Q: What does SCAN give for RbNaCd<sub>2</sub>Bi<sub>2</sub> in P4mm?
A: The volume is 34 Å³ per atom.

Q: What does DFT (PBEsol) give for a thin (010)-oriented layer of FeCo<sub>2</sub>B (≈10-Å-thick layer)?
A: The work function is 4.3 eV.

Q: What does DFT (r2SCAN) give for a Cl atom occupying an O lattice site (Cl<sub>O</sub>) (site 2 of 3) in BaCaHf<sub>2</sub>O<sub>6</sub> in Imm2 (substituted fraction x = 1/18) (remark: doubtful)?
A: The substitution energy is 5.1 eV.

Task: estimate the r2SCAN-L result for In2Al2N3P in P3m1.
Answer: calculated band gap 0.0 eV